compound, symmetry, case, theory, remark, result
"hydroxylated m-HfO2(-111) termination (per nm²: 2.3 terminal OH, 2.3 μ-OH, 2.3 H2O)", -, "surface O atom (bonded to 3 Hf, and to Ta of the adsorbate; 1.2 Å below the adsorbate-free surface's top heavy atom) beside the adsorbed product of the step O-H* + Ta(NMe2)5 → O-Ta(NMe2)4* + HNMe2, coverage 0.76 per nm²", r2SCAN ΔSCF on r2SCAN+rVV10 geometries, "its lab check passed, but had no case like this; the product may have lower forms", "O 1s binding energy (referenced to the vacuum level of the adsorbate-free surface, calibrated to one measured line) 534.79 eV; O 1s BE shift from the substrate signal 0.05 eV; initial-state component of the O 1s binding energy shift with respect to the substrate line 0.29 eV; O 1s final-state shift vs. the substrate line -0.24 eV"
TaCl5 adsorbed on Si-terminated TaSi2(10-12) precovered with 7.9 Cl per nm², -, 1.53 nm² cell, rev-vdW-DF2, the surface itself rearranges; the layer rearranges into a lower form than its reference; may include a further rebuilding of the surface, q_Bader(ads) 0.00 e; adsorbate-induced work function change -0.04 eV; top harmonic vibrational frequency of the adsorbed species 398 cm⁻¹
amorphous gallium zinc oxide with an atomic Ga:Zn ratio of 5:1, -, "O atom (of a hydroxyl; neighbours Ga at 1.91 Å (which has 5 O), Ga at 1.91 Å (6 O); H at 0.971 Å; 0.97 Å from the defect) at interstitial H (charge +1; as a hydroxyl; nearest metals Ga at 2.3 Å, Ga at 2.4 Å, Ga at 2.7 Å, Ga at 2.9 Å and Ga at 3.1 Å)", r2SCAN meta-GGA, "not checked against measurements; a learned potential made the glass; without the cell's charged background, about 0.2 eV higher per unit of positive charge; with the core hole its sign may differ", "ΔEB(O 1s, initial state) with respect to the pristine-film O average 0.27 eV; initial-state ΔBE(O 1s) vs. the same atom without the defect 1.77 eV"
entrance-channel complex of the gas-phase Ru(NH2)2Cl2 + NH3 → Ru(NH2)3Cl + HCl protolysis, -, singlet, PBE0-D3(BJ)//ωB97X-D3(BJ), not checked against measurements, relative enthalpy at 298 K (vs. separated reactants) -132.9 kJ mol⁻¹
O elimination from cyclo[CH(O)CHCHCHCHCH]* to give C6H6* and O* on the (110) facet of W, -, -, harmonic transition-state theory on optB88-vdW//rev-vdW-DF2, the same calculation in rev-vdW-DF2 missed its lab check on barriers, "log10 of the rate constant of the forward reaction in s⁻¹ at 200 °C 11.6; log10 of the rate constant of the forward reaction in s⁻¹ at 300 °C 12.0; log10 of the rate constant of the forward reaction in s⁻¹ at 400 °C 12.2; log10(k_rev/s⁻¹) at 300 °C, per site at unit coverages -5.4"
ordered Ga0.875Al0.125As, F-43m, "Hf_Al defect, an ordered alloy", r2SCAN with HSE06 band edges, this method missed its lab check, highest stable defect charge state 1 e; q_min (lowest stable charge state) 0.00 e
the reaction CH3CC* → CH2CC* + H* on Al/Cu-terminated θ-CuAl2(101), -, -, rev-vdW-DF2, not checked against measurements, energy of reaction with all species adsorbed separately 0.13 eV
α-cristobalite SiO2(101) (Si-H density 4.9 nm⁻²), -, "O atom (bonded to O and Si of the surface) of adsorbed atomic O, coverage 0.61 per nm²", r2SCAN ΔSCF on r2SCAN+rVV10 geometries, "its lab check passed, but had no case like this; at best metastable, as a reacted form is lower; a bond of the surface opens", initial-state component of the O 1s binding energy shift with respect to the substrate line 1.50 eV
magnesium monoxide, -, "Bi_Mg defect, charge +3, no free-carrier scattering", HSE06 (partly with r2SCAN force constants) + T-matrix and Boltzmann transport, the same calculation in r2SCAN missed its lab check on dopants that give free carriers; the defect's scattering is probably a little low, defect concentration for a 10% reduction in lattice thermal conductivity at 300 K 1.2e+19 cm^-3; defect concentration for a 50% reduction in lattice thermal conductivity at 300 K 1.6e+20 cm^-3
Mo3Al, Pm-3n, "Na diffusion via vacancies, on Mo's site, paired with a vacancy of Mo", optB86b-vdW on r2SCAN geometries, not checked against measurements; an upper bound; activation energies built on it missed their lab check, "activation energy for migration in the [010] direction 3.83 eV; Em (3D), upper bound 4.41 eV; energy of the highest solute–vacancy exchange transition state above the lowest-energy solute–vacancy pair 2.07 eV"
"mixed H/Br-terminated Ge(111), made from the one-H-per-top-Ge-atom surface by replacing 4.8 H per nm² with Br", -, "removal of one surface atom as GeBr4(g), 1.25 nm² cell", r2SCAN+rVV10, not checked against measurements; an upper bound, "minimum removal energy over the sites sampled, any ligands coming from the surface 5.76 eV"
interstitial O at the Al-terminated θ-CuAl2(001)/N-terminated WC-type TaN(0001) coincidence interface, -, "one solute atom per 1.08 nm², matched at 3:15 surface cells, rotated by 15°, TaN strained by 0.1% and -3.7%", r2SCAN meta-GGA, "this method missed its lab check; an idealized interface, with no sites tried inside the TaN; the fracture surfaces are metastable; the host has moments that may be an artifact; the conductor would break within itself first", "Rice-Wang embrittlement energy per solute atom, signed negative for embrittlers and positive for cohesion enhancers, solute ending up on the CuAl2 fracture surface 0.11 eV; areal change in work of separation caused by the solute (negative if embrittling), solute on the CuAl2 fracture surface 0.02 J m-2"
Al(CH3)2* + PtF6* → Al(CH3)2F* + PtF5* on Pt(111), -, -, harmonic transition-state theory on r2SCAN+rVV10//rev-vdW-DF2, "the same calculation in rev-vdW-DF2 missed its lab check on barriers; a bond is so stretched that an adsorbate may be little more than its pieces; only an estimate, as no saddle converged; a reactant or product has no intact minimum", "log10(k_rev/s⁻¹) at 300 °C, per site at unit coverages -3.3"
amorphous In-Zn oxide (In:Zn = 1:3), -, "11 O atoms (those within 4 Å of the defect) at an O vacancy (charge 0; the missing O was bonded to 1 In and 3 Zn; nearest metals Zn at 1.8 Å, Zn at 1.9 Å, In at 2.2 Å, Zn at 2.8 Å and Zn at 3.4 Å)", r2SCAN meta-GGA, not checked against measurements; a learned potential made the glass, mean initial-state ΔEB(O 1s) relative to the same atoms with no defect 0.05 eV
amorphous indium gallium oxide with an atomic In:Ga ratio of 1:1, -, "In atom (bonded to 6 O; 2.24 Å from the defect) at an O vacancy (charge +2; the missing O was bonded to 4 In; nearest metals In at 2.1 Å, In at 2.2 Å, In at 2.2 Å, In at 2.2 Å and Ga at 3.4 Å)", HSE06 on r2SCAN geometries, "such values missed their lab check, which had only other elements; a learned potential made the glass", ¹¹⁵In quadrupole coupling C_Q (eQV_zz/h) -164 MHz
P-4m2 GaAlAs2 with 6.8×10²⁰ S atoms/cm³ occupying 3.12% of the As positions, -, "ordered alloy, periodic array of neutral dopants, at the undoped r2SCAN lattice, no spin-orbit coupling", r2SCAN meta-GGA, the same calculation in HSE06 missed its lab check; the sampled k-points may miss some valleys, Fermi level relative to the valence band maximum 1.891 eV; absorption-edge blueshift 0.377 eV; electron Drude effective mass 0.338 m_e; bare plasma energy 1.67 eV
β-gallium sesquioxide, -, "Te_O defect, charge +1, spin 1/2, on the O site with 3 Ga at a mean 1.91 Å, about Cs symmetry", r2SCAN on HSE06 geometries, this charge is never the stable one, total spin population on the Ga atoms 0.06 electrons; total spin population on the O atoms 0.41 electrons; total spin population on the Te atoms 0.53 electrons
Si2Cl6* dissociation into SiCl2SiCl3* and Cl* on Si-terminated C54 TiSi2(111) with 8.8 Si adatoms per nm², -, 1.36 nm² cell, harmonic transition-state theory on RPBE//rev-vdW-DF2, DFT didn't follow the whole path, "log10(k_rev/s⁻¹) at 300 °C, per site at unit coverages -0.2; log10 of the reaction probability per incident gas molecule at 300 °C -16.9"
the aqueous cleavage of the Si-C bond of Si(CH3)(OH)2-CH3 (a cluster model of a low-k organosilicate) by HF2⁻, -, "3 further explicit waters, etchant at 1 mol/L, an alternative to the lowest path found, dissociative path", ωB97M-V/SMD//B3LYP-D4, "this method missed its lab check; rough, as a constrained structure stands in for a saddle", "free energy of activation ΔG_act (25 °C, max. rise from reactants or any prior minimum) 175.8 kJ mol⁻¹"
reaction SiH3CH3* → SiH2CH3* + H* on Ni-terminated δ-Ni2Si(100) (axes b < a < c) precovered with 2.9 CH2CHCH2 per nm², -, 1.05 nm² cell, harmonic transition-state theory on rev-vdW-DF2, "this method missed its lab check on clean surfaces' barriers; the layer rearranges into a higher form than its reference, and a lower one may exist", "log10 of the rate constant of the forward reaction in s⁻¹ at 200 °C 13.0; log10 of the rate constant of the forward reaction in s⁻¹ at 300 °C 13.0; log10 of the rate constant of the forward reaction in s⁻¹ at 400 °C 13.0; log10(k_rev/s⁻¹) at 300 °C, per site at unit coverages 12.0; log10 of the unblocked reaction probability per gas-surface encounter at 300 °C (no blocking by the layer) 0.0"
alpha-aluminum(III) oxide, R-3c, "In_Al defect, in its lowest form at each charge", DD-r2SCAN, not checked against measurements, "charge-state +1 relaxation volume, Fermi level pinned to the valence band edge 11.3 Å3; charge-state +1 relaxation volume, Fermi level pinned to the conduction band edge 19.3 Å3"
Ru diffusion along the Σ3 (111)[1-10] symmetric tilt grain boundary in fcc Rh, -, -, DFT (PBEsol), the same calculation in r2SCAN missed its lab check, substitutional Ru energy relative to the most stable Ru site there 0.00 eV; substitutional ruthenium–rhodium vacancy pair energy relative to the most stable ruthenium state there 1.81 eV
elemental silicon, -, "In_Si–Au_Si pair, charge +1, spin 1/2, about Cs symmetry, nucleus: Si with 4 Si at 2.35 to 2.36 Å, 3.73 Å from the atom with the most spin, mean of 2 alike", PBEsol on HSE06 geometries, the isotropic part lacks core polarization, ²⁹Si isotropic hyperfine coupling constant -11.1 MHz; ²⁹Si anisotropic HFCC A_aniso (A∥ = A_iso + 2A_aniso) -3.50 MHz
CF2 on the AlN(0001) surface with three F atoms per four top-layer Al, -, "coverage 1.00 per nm², intact", r2SCAN+rVV10, "the slab has an unscreened polarization field; at best metastable, as a reacted form is lower in r2SCAN+rVV10; a bond of the surface opens", "total Bader charge summed over the adsorbate atoms, net of nuclear charge 0.02 e; ΔE_vac on adsorption 0.05 eV"